Compound & Case & Functional & Remark & q (E$_{VBM}$ ≤ E$_{F}$ ≤ E$_{CBM}$, Si$_{0.25}$Ge$_{0.75}$) [e] \\
\hline
O vacancy with added NH near the interface of SiO2 on relaxed Si0.25Ge0.75(001) & at a depth of 0.0 Å in amorphous SiO$_{2}$ from interface 1 & TASK & one site in one model; shallow levels aren't counted & 0.00 \\